Relaxed structures from a DFT study of Cu on Zn's site at the Zn core of the 30° Shockley partial in ZnSe (F-43m)

They can include metastable forms and reference structures, such as a clean host or a free molecule. Learned potentials proposed many of the starting structures, and made any amorphous part.

The defect in the perfect supercell (CuSe288Zn287, charge -1), relaxed in r2SCAN:
576
Lattice="20.8208 -19.63 0 20.8208 19.63 0 0 0 16.0279" pbc="T T T"
Se 20.821 -17.179 0
Zn 23.133 -16.36 -0.001
Se 16.194 -13.906 0
Se 23.134 -13.907 0
Zn 18.508 -13.089 -0.001
Zn 25.45 -13.086 -0.001
Se 11.567 -10.634 0
Se 18.508 -10.634 0
Se 25.447 -10.635 0
Zn 13.881 -9.817 0
Zn 20.823 -9.817 0
Se 13.881 -7.362 0
Se 20.821 -7.363 0
Se 27.759 -7.361 0.002
Zn 9.253 -6.544 -0.001
Zn 16.195 -6.544 0
Zn 23.138 -6.546 -0.001
Se 9.254 -4.09 -0.001
Se 16.195 -4.091 -0.001
Se 23.137 -4.091 -0.001
Se 30.084 -4.097 -0.001
Zn 4.623 -3.273 -0.001
Zn 11.567 -3.27 -0.001
Zn 18.51 -3.273 -0.001
Se 4.627 -0.819 0
Se 11.568 -0.818 -0.001
Se 18.509 -0.82 -0.001
Se 25.451 -0.821 -0.001
Se 32.387 -0.818 0.002
Se 39.327 -0.823 -0.001
Zn 6.94 0.001 0
Zn 13.882 0.003 -0.001
Zn 20.824 -0.001 -0.001
Se 6.942 2.453 -0.001
Se 13.881 2.454 -0.001
Se 20.822 2.452 -0.001
Se 27.762 2.451 0
Se 34.701 2.453 0
Zn 9.256 3.278 -0.001
Zn 16.194 3.277 -0.001
Zn 23.136 3.27 -0.001
Zn 30.077 3.268 -0.001
Zn 37.013 3.267 -0.001
Se 9.257 5.727 -0.001
Se 23.134 5.724 -0.001
Se 30.074 5.725 0
Zn 18.503 6.55 -0.001
Zn 25.447 6.542 -0.001
Zn 32.388 6.541 0
Se 25.448 8.996 -0.001
Zn 20.812 9.816 -0.001
Zn 27.759 9.814 -0.001
Zn 13.884 9.869 0.004
Se 27.762 12.268 -0.001
Zn 16.143 13.065 0.004
Zn 23.128 13.085 -0.001
Se 23.134 15.539 -0.001
Zn 20.815 19.624 -0.001
Zn 19.662 -16.363 2.002
Se 19.664 -13.907 2.003
Se 26.607 -13.904 2.003
Zn 15.037 -13.09 2.003
Zn 21.978 -13.089 2.003
Se 15.037 -10.634 2.003
Se 21.978 -10.635 2.003
Se 28.922 -10.63 2.001
Zn 10.41 -9.816 2.003
Zn 17.351 -9.817 2.003
Zn 24.294 -9.816 2.002
Se 10.411 -7.362 2.003
Se 17.351 -7.363 2.003
Se 24.29 -7.362 2.005
Se 31.237 -7.356 1.994
Zn 33.575 -6.565 1.962
Zn 12.724 -6.544 2.003
Zn 19.666 -6.545 2.003
Zn 26.61 -6.547 2
Se 5.784 -4.09 2.003
Se 12.725 -4.09 2.003
Se 19.666 -4.091 2.003
Se 26.608 -4.091 2.003
Se 33.541 -4.098 1.995
Zn 8.096 -3.271 2.003
Zn 15.039 -3.271 2.003
Zn 21.982 -3.274 2.002
Zn 28.932 -3.283 1.991
Zn 35.849 -3.288 1.99
Se 1.157 -0.82 2.003
Se 8.098 -0.818 2.003
Se 15.038 -0.819 2.003
Se 21.979 -0.82 2.003
Se 28.919 -0.822 2.003
Se 35.856 -0.824 2
Zn 3.468 -0.001 2.003
Zn 10.411 0.003 2.003
Zn 17.352 0.001 2.002
Zn 24.296 -0.004 2.002
Zn 31.235 -0.006 1.999
Zn 38.165 -0.009 2
Se 38.171 2.45 2.003
Se 3.471 2.453 2.003
Se 10.412 2.454 2.003
Se 17.351 2.452 2.002
Se 24.292 2.452 2.003
Se 31.23 2.454 2.005
Zn 5.785 3.274 2.002
Zn 12.725 3.279 2.002
Zn 19.664 3.273 2.002
Zn 26.607 3.268 2.002
Zn 33.544 3.267 2.002
Se 12.725 5.727 2.001
Se 19.664 5.725 2.002
Se 26.605 5.724 2.003
Se 33.544 5.724 2.003
Zn 21.976 6.544 2.002
Zn 28.918 6.541 2.003
Zn 8.102 6.551 2
Zn 15.038 6.55 2.003
Se 15.038 8.993 2.003
Se 21.977 8.996 2.002
Se 28.918 8.996 2.003
Zn 10.422 9.828 1.99
Zn 17.344 9.819 2.004
Zn 24.288 9.814 2.002
Se 17.354 12.268 2.003
Se 24.292 12.268 2.002
Zn 19.657 13.083 2.003
Zn 26.602 13.086 2.003
Se 19.663 15.539 2.001
Zn 21.971 16.355 2.002
Se 20.821 -17.179 4.006
Zn 23.134 -16.36 4.006
Se 16.194 -13.908 4.007
Se 23.136 -13.906 4.006
Zn 18.507 -13.09 4.006
Zn 25.451 -13.085 4.006
Se 11.567 -10.634 4.007
Se 18.507 -10.635 4.007
Se 25.45 -10.633 4.006
Zn 13.88 -9.817 4.007
Zn 20.822 -9.817 4.007
Zn 27.769 -9.813 4.003
Se 13.88 -7.362 4.006
Se 20.82 -7.363 4.007
Se 27.764 -7.361 4.006
Zn 9.253 -6.543 4.006
Zn 16.195 -6.545 4.006
Zn 23.137 -6.546 4.007
Zn 30.088 -6.549 3.994
Se 9.254 -4.09 4.006
Se 16.195 -4.091 4.006
Se 23.136 -4.091 4.007
Se 30.076 -4.092 4.005
Se 37.012 -4.094 4.004
Zn 4.624 -3.272 4.006
Zn 11.568 -3.271 4.006
Zn 18.51 -3.273 4.006
Zn 25.455 -3.276 4.005
Zn 32.397 -3.284 3.994
Se 4.628 -0.818 4.007
Se 11.568 -0.818 4.007
Se 18.509 -0.82 4.006
Se 25.449 -0.82 4.007
Se 32.387 -0.822 4.006
Se 39.327 -0.822 4.006
Zn 6.94 0.002 4.006
Zn 13.882 0.003 4.006
Zn 20.823 -0.001 4.006
Zn 27.766 -0.006 4.005
Zn 34.701 -0.01 4.003
Se 34.701 2.45 4.006
Se 6.942 2.454 4.006
Se 13.881 2.454 4.006
Se 20.822 2.452 4.006
Se 27.761 2.451 4.007
Zn 9.256 3.277 4.006
Zn 16.195 3.273 4.007
Zn 23.135 3.27 4.006
Zn 30.076 3.268 4.007
Zn 37.013 3.265 4.006
Se 9.256 5.728 4.006
Se 16.196 5.722 4.007
Se 23.134 5.724 4.006
Se 30.074 5.725 4.007
Zn 18.507 6.545 4.006
Zn 25.447 6.542 4.006
Zn 32.388 6.54 4.007
Zn 11.572 6.553 4.004
Se 11.569 9.001 4.004
Se 18.509 8.995 4.007
Se 25.448 8.996 4.006
Zn 13.887 9.82 4.003
Zn 20.818 9.814 4.006
Zn 27.76 9.814 4.006
Se 13.88 12.269 4.007
Se 20.824 12.267 4.007
Se 27.762 12.268 4.006
Zn 16.19 13.078 4.003
Zn 23.133 13.085 4.007
Se 23.134 15.54 4.006
Zn 18.5 16.35 4.004
Zn 20.816 19.625 4.006
Zn 19.662 -16.363 6.01
Se 19.665 -13.907 6.01
Se 26.607 -13.904 6.01
Zn 15.037 -13.091 6.01
Zn 21.979 -13.088 6.01
Se 15.037 -10.635 6.01
Se 21.979 -10.634 6.01
Se 28.921 -10.631 6.01
Zn 10.41 -9.816 6.01
Zn 17.351 -9.818 6.01
Zn 24.296 -9.815 6.01
Se 10.411 -7.362 6.01
Se 17.35 -7.363 6.01
Se 24.293 -7.362 6.01
Se 31.231 -7.359 6.01
Zn 12.724 -6.544 6.01
Zn 19.665 -6.545 6.01
Zn 26.613 -6.546 6.01
Zn 33.551 -6.549 6.01
Se 5.784 -4.09 6.01
Se 12.725 -4.09 6.01
Se 19.665 -4.091 6.01
Se 26.606 -4.091 6.01
Se 33.542 -4.091 6.01
Zn 8.096 -3.271 6.01
Zn 15.038 -3.272 6.01
Zn 21.981 -3.274 6.01
Zn 28.927 -3.279 6.01
Zn 35.856 -3.283 6.01
Se 1.156 -0.82 6.01
Se 8.098 -0.818 6.01
Se 15.038 -0.819 6.01
Se 21.978 -0.82 6.01
Se 28.919 -0.821 6.01
Se 35.856 -0.823 6.01
Zn 3.468 -0.001 6.01
Zn 10.411 0.003 6.01
Zn 17.353 -0.001 6.01
Zn 24.294 -0.003 6.01
Zn 31.236 -0.009 6.01
Zn 38.167 -0.008 6.01
Se 3.471 2.453 6.01
Se 10.412 2.455 6.01
Se 17.352 2.45 6.01
Se 24.291 2.452 6.01
Se 31.231 2.45 6.01
Se 38.171 2.45 6.01
Zn 5.785 3.274 6.01
Zn 12.726 3.277 6.01
Zn 19.665 3.271 6.01
Zn 26.606 3.268 6.01
Zn 33.545 3.265 6.01
Se 12.725 5.727 6.01
Se 19.666 5.723 6.01
Se 26.604 5.724 6.01
Se 33.544 5.723 6.01
Zn 8.102 6.549 6.01
Zn 15.04 6.547 6.01
Zn 21.977 6.543 6.01
Zn 28.917 6.542 6.01
Se 15.039 8.995 6.01
Se 21.979 8.995 6.01
Se 28.917 8.997 6.01
Zn 10.42 9.82 6.01
Zn 17.35 9.815 6.01
Zn 24.29 9.814 6.01
Se 17.353 12.267 6.01
Se 24.294 12.268 6.01
Zn 19.661 13.083 6.01
Zn 26.604 13.086 6.01
Se 19.663 15.538 6.01
Zn 21.973 16.355 6.01
Se 20.821 -17.179 8.014
Zn 23.134 -16.36 8.014
Se 16.194 -13.908 8.014
Se 23.136 -13.906 8.014
Zn 18.507 -13.09 8.014
Zn 25.451 -13.085 8.014
Se 11.567 -10.634 8.013
Se 18.507 -10.635 8.013
Se 25.45 -10.633 8.014
Zn 13.88 -9.817 8.013
Zn 20.822 -9.817 8.013
Zn 27.769 -9.813 8.017
Se 13.88 -7.362 8.014
Se 20.82 -7.363 8.013
Se 27.764 -7.361 8.014
Zn 9.253 -6.543 8.014
Zn 16.195 -6.545 8.014
Zn 23.137 -6.546 8.013
Zn 30.088 -6.549 8.026
Se 9.254 -4.09 8.014
Se 16.195 -4.091 8.014
Se 23.136 -4.091 8.013
Se 30.076 -4.092 8.015
Se 37.012 -4.094 8.016
Zn 4.624 -3.272 8.014
Zn 11.568 -3.271 8.014
Zn 18.51 -3.273 8.014
Zn 25.455 -3.276 8.015
Zn 32.397 -3.284 8.026
Se 4.628 -0.818 8.013
Se 11.568 -0.818 8.013
Se 18.509 -0.82 8.014
Se 25.449 -0.82 8.013
Se 32.387 -0.822 8.014
Se 39.327 -0.822 8.014
Zn 6.94 0.002 8.014
Zn 13.882 0.003 8.014
Zn 20.823 -0.001 8.014
Zn 27.766 -0.006 8.015
Zn 34.701 -0.01 8.017
Se 34.701 2.45 8.014
Se 6.942 2.454 8.014
Se 13.881 2.454 8.014
Se 20.822 2.452 8.014
Se 27.761 2.451 8.013
Zn 9.256 3.277 8.014
Zn 16.195 3.273 8.013
Zn 23.135 3.27 8.014
Zn 30.076 3.268 8.013
Zn 37.013 3.265 8.014
Se 9.256 5.728 8.014
Se 16.196 5.722 8.013
Se 23.134 5.724 8.014
Se 30.074 5.725 8.013
Zn 18.507 6.545 8.013
Zn 25.447 6.542 8.014
Zn 32.388 6.54 8.013
Zn 11.572 6.553 8.016
Se 11.569 9.001 8.016
Se 18.509 8.995 8.013
Se 25.448 8.996 8.014
Zn 13.887 9.82 8.017
Zn 20.818 9.814 8.013
Zn 27.76 9.814 8.014
Se 13.88 12.269 8.013
Se 20.824 12.267 8.013
Se 27.762 12.268 8.014
Zn 16.19 13.078 8.017
Zn 23.133 13.085 8.013
Se 23.134 15.54 8.014
Zn 18.5 16.35 8.015
Zn 20.816 19.625 8.014
Zn 19.662 -16.363 10.017
Se 19.664 -13.907 10.017
Se 26.607 -13.904 10.017
Zn 15.037 -13.09 10.017
Zn 21.978 -13.089 10.017
Se 15.037 -10.634 10.017
Se 21.978 -10.635 10.017
Se 28.922 -10.63 10.019
Zn 10.41 -9.816 10.017
Zn 17.351 -9.817 10.017
Zn 24.294 -9.816 10.018
Se 10.411 -7.362 10.017
Se 17.351 -7.363 10.017
Se 24.29 -7.362 10.015
Se 31.237 -7.356 10.026
Zn 12.724 -6.544 10.017
Zn 19.666 -6.545 10.017
Zn 26.61 -6.547 10.02
Se 5.784 -4.09 10.017
Se 12.725 -4.09 10.017
Se 19.666 -4.091 10.017
Se 26.608 -4.091 10.017
Se 33.541 -4.098 10.025
Zn 8.096 -3.271 10.017
Zn 15.039 -3.271 10.017
Zn 21.982 -3.274 10.018
Zn 28.932 -3.283 10.029
Zn 35.849 -3.288 10.03
Se 1.157 -0.82 10.017
Se 8.098 -0.818 10.017
Se 15.038 -0.819 10.017
Se 21.979 -0.82 10.017
Se 28.919 -0.822 10.017
Se 35.856 -0.824 10.019
Zn 3.468 -0.001 10.017
Zn 10.411 0.003 10.017
Zn 17.352 0.001 10.018
Zn 24.296 -0.004 10.018
Zn 31.235 -0.006 10.021
Zn 38.165 -0.009 10.02
Se 38.171 2.45 10.017
Se 3.471 2.453 10.017
Se 10.412 2.454 10.017
Se 17.351 2.452 10.018
Se 24.292 2.452 10.017
Se 31.23 2.454 10.016
Zn 5.785 3.274 10.018
Zn 12.725 3.279 10.018
Zn 19.664 3.273 10.018
Zn 26.607 3.268 10.018
Zn 33.544 3.267 10.018
Se 12.725 5.727 10.019
Se 19.664 5.724 10.018
Se 26.605 5.724 10.017
Se 33.544 5.724 10.017
Zn 21.976 6.544 10.018
Zn 28.918 6.541 10.017
Zn 8.102 6.551 10.02
Zn 15.039 6.55 10.016
Se 15.039 8.993 10.017
Se 21.977 8.996 10.018
Se 28.918 8.996 10.017
Zn 10.422 9.828 10.03
Zn 17.344 9.819 10.015
Zn 24.288 9.814 10.018
Se 17.355 12.268 10.017
Se 24.292 12.268 10.018
Zn 19.658 13.083 10.016
Zn 26.602 13.086 10.017
Se 19.663 15.539 10.019
Zn 21.971 16.355 10.018
Zn 33.575 -6.565 10.058
Se 20.821 -17.179 12.02
Zn 23.133 -16.36 12.021
Se 16.194 -13.906 12.02
Se 23.134 -13.907 12.02
Zn 18.508 -13.089 12.02
Zn 25.45 -13.086 12.021
Se 11.567 -10.634 12.02
Se 18.508 -10.634 12.02
Se 25.447 -10.635 12.02
Zn 13.881 -9.817 12.02
Zn 20.823 -9.817 12.02
Zn 27.766 -9.81 12.026
Se 13.881 -7.362 12.02
Se 20.821 -7.363 12.02
Se 27.759 -7.361 12.018
Zn 9.253 -6.544 12.021
Zn 16.195 -6.544 12.021
Zn 23.138 -6.546 12.021
Se 9.254 -4.09 12.02
Se 16.195 -4.091 12.021
Se 23.137 -4.091 12.021
Se 30.084 -4.097 12.021
Se 37.009 -4.098 12.027
Zn 4.623 -3.273 12.021
Zn 11.567 -3.27 12.021
Zn 18.51 -3.273 12.021
Zn 25.457 -3.278 12.023
Se 4.627 -0.819 12.021
Se 11.568 -0.818 12.021
Se 18.509 -0.82 12.021
Se 25.451 -0.821 12.021
Se 32.386 -0.818 12.018
Se 39.327 -0.823 12.021
Zn 6.94 0.001 12.021
Zn 13.882 0.003 12.021
Zn 20.824 -0.001 12.021
Zn 27.769 -0.008 12.023
Zn 34.698 -0.008 12.026
Se 6.942 2.453 12.021
Se 13.881 2.454 12.021
Se 20.822 2.452 12.021
Se 27.762 2.451 12.021
Se 34.701 2.453 12.02
Zn 9.256 3.278 12.021
Zn 16.194 3.277 12.021
Zn 23.136 3.27 12.021
Zn 30.077 3.268 12.021
Zn 37.013 3.267 12.021
Se 9.257 5.727 12.021
Se 16.193 5.726 12.022
Se 23.134 5.724 12.021
Se 30.074 5.725 12.02
Zn 18.503 6.55 12.021
Zn 25.447 6.542 12.021
Zn 32.388 6.541 12.02
Zn 11.57 6.565 12.023
Se 11.572 9.005 12.028
Se 18.504 8.999 12.022
Se 25.448 8.996 12.021
Zn 20.812 9.816 12.021
Zn 27.759 9.814 12.021
Zn 13.884 9.869 12.016
Se 20.819 12.269 12.022
Se 27.762 12.268 12.021
Zn 16.143 13.065 12.016
Zn 23.128 13.085 12.021
Se 23.134 15.539 12.021
Zn 18.488 16.347 12.023
Zn 20.815 19.624 12.021
Zn 30.098 -6.565 12.065
Zn 32.415 -3.289 12.063
Se 13.86 12.283 12.058
Zn 19.663 -16.361 14.024
Se 19.665 -13.906 14.024
Se 26.604 -13.908 14.024
Zn 15.037 -13.09 14.024
Zn 21.979 -13.088 14.024
Se 15.037 -10.634 14.024
Se 21.977 -10.635 14.024
Se 28.918 -10.636 14.024
Zn 10.41 -9.816 14.024
Zn 17.352 -9.817 14.024
Zn 24.294 -9.816 14.024
Zn 31.229 -9.761 14.024
Se 10.411 -7.362 14.024
Se 17.351 -7.363 14.024
Se 24.29 -7.363 14.024
Se 31.273 -7.347 14.024
Zn 26.613 -6.55 14.024
Zn 12.724 -6.544 14.024
Zn 19.666 -6.545 14.024
Cu 33.545 -6.542 14.024
Se 5.784 -4.09 14.024
Se 12.725 -4.09 14.024
Se 19.666 -4.091 14.024
Se 26.61 -4.093 14.024
Se 33.544 -4.133 14.024
Zn 8.096 -3.271 14.024
Zn 15.038 -3.271 14.024
Zn 21.983 -3.275 14.024
Zn 28.938 -3.286 14.024
Zn 35.807 -3.289 14.024
Se 1.156 -0.821 14.024
Se 8.098 -0.818 14.024
Se 15.038 -0.818 14.024
Se 21.98 -0.82 14.024
Se 28.922 -0.823 14.024
Se 35.86 -0.818 14.024
Zn 3.467 -0.002 14.024
Zn 10.411 0.004 14.024
Zn 17.352 0.001 14.024
Zn 24.296 -0.004 14.024
Zn 31.24 -0.007 14.024
Zn 38.165 -0.006 14.024
Se 3.47 2.451 14.024
Se 10.412 2.454 14.024
Se 17.351 2.453 14.024
Se 24.292 2.451 14.024
Se 31.231 2.454 14.024
Se 38.173 2.453 14.024
Zn 5.783 3.272 14.024
Zn 12.725 3.281 14.024
Zn 19.664 3.274 14.024
Zn 26.607 3.268 14.024
Zn 33.545 3.267 14.024
Se 12.725 5.728 14.024
Se 19.663 5.725 14.024
Se 26.605 5.724 14.024
Se 33.545 5.725 14.024
Zn 21.975 6.544 14.024
Zn 28.918 6.541 14.024
Zn 8.098 6.55 14.024
Zn 15.035 6.564 14.024
Se 15.029 9.004 14.024
Se 21.976 8.997 14.024
Se 28.918 8.997 14.024
Zn 17.333 9.827 14.024
Zn 24.287 9.814 14.024
Se 17.34 12.273 14.024
Se 24.291 12.268 14.024
Zn 19.643 13.081 14.024
Zn 26.602 13.086 14.024
Se 19.661 15.538 14.024
Zn 21.968 16.353 14.024
Zn 27.766 -9.81 16.022
Zn 30.098 -6.565 15.983
Se 37.009 -4.098 16.02
Zn 25.457 -3.278 16.025
Zn 32.415 -3.289 15.984
Zn 27.769 -0.008 16.025
Zn 34.698 -0.008 16.022
Se 16.193 5.726 16.026
Zn 11.57 6.565 16.025
Se 11.572 9.005 16.02
Se 18.504 8.999 16.026
Se 13.86 12.283 15.99
Se 20.819 12.269 16.026
Zn 18.488 16.347 16.025
